First-principles data

- AuS6Y3 (#2): r²SCAN hole effective mass at 5° from the b axis 0.30 m_0, mh* (15° from a) 2.7 m_0, mh at 10° to the (001) plane normal 12 m_0